Calculated properties

Formula, Space group, Case, Functional, V/N [A^3/atom]
rhombohedral PbCs2GeBr6, #148, at 3 GPa, optB88-vdW, 34.2
Au3VS2Te2, Cmm2, -, mBEEF, 26.7
orthorhombic BaSbAs, #38, at 3 GPa, r2SCAN+SOC, 30.6
rhombohedral Tl2SrO2, #166, -, rVV10, 21.4
rhombohedral RuTi4, #166, -, GGA-PBEsol, 15.5
InGa3As4, Pmm2, +1% biaxial strain in the (010) plane, LDA, 23.8
BaSr3SiGe3, Pmm2, -, GGA-PBEsol, 28.6
rhombohedral In5N2P2As, #160, +0.8% biaxial strain in the (0001) plane, HSE06, 22.0